{"formula": "CdHg2SeTe2", "sg": "Imm2, no. 44", "xc": "PET-OMat-S (machine-learned potential)", "lowest zone-center optical phonon frequency (negative if imaginary) [cm-1]": 22.44}
{"formula": "SnCuNi", "sg": "P3m1, no. 156", "xc": "SevenNet-0 (machine-learned potential)", "lowest zone-center optical phonon frequency (negative if imaginary) [cm-1]": 81.88}
{"formula": "trigonal Te", "sg": "P3121", "xc": "PBEsol+D3", "lowest zone-center optical phonon frequency (negative if imaginary) [cm-1]": 70.55}
{"formula": "Ta3Zr2N5", "sg": "I4/mmm, no. 139", "xc": "PET-OMat-S (machine-learned potential)", "lowest zone-center optical phonon frequency (negative if imaginary) [cm-1]": -153.2}
{"formula": "AlIn2YN4", "sg": "I4/mmm, no. 139", "case": "at a pressure of 4 GPa", "xc": "DFT (PBE)", "lowest zone-center optical phonon frequency (negative if imaginary) [cm-1]": -288.5}
{"formula": "zinc-blende indium(III) phosphide", "sg": "F-43m, no. 216", "case": "+1% equibiaxial strain in (001)", "xc": "PET-OMat-S+D3(BJ) (machine-learned potential)", "lowest zone-center optical phonon frequency (negative if imaginary) [cm-1]": 291.7}
{"formula": "AlLaMgO4", "sg": "I4mm, no. 107", "xc": "MACE-MPA-0 (machine-learned potential)", "lowest zone-center optical phonon frequency (negative if imaginary) [cm-1]": -263.4}
{"formula": "SnIr2Mn2Si", "sg": "Pmn21, no. 31", "xc": "PET-OMat-S (machine-learned potential)", "lowest zone-center optical phonon frequency (negative if imaginary) [cm-1]": 56.72}